| formula | space group | system | theory | S at carrier concentration 1e+18 cm⁻³ and T = 600 K [uV/K] | S at carrier concentration 1e+19 cm⁻³ and T = 600 K [uV/K] | S at carrier concentration 1e+20 cm⁻³ and T = 600 K [uV/K] | S at carrier concentration 1e+21 cm⁻³ and T = 600 K [uV/K] |
|---|---|---|---|---|---|---|---|
| HfMgS6Sc2 | R3 | holes | r2SCAN with spin–orbit coupling | 621 | 425 | 244 | 114 |
| O2Ti | Pnma | CB electrons | HSE06 with spin–orbit coupling | -760 | -561 | -363 | -170 |
| Hg2Cr2O8·H2O | C2/c | holes | HSE06 with spin–orbit coupling | 768 | 570 | 372 | 174 |
| Cr2O8PbTl2 | R-3m | CB electrons | r2SCAN with spin–orbit coupling | -666 | -468 | -270 | -98 |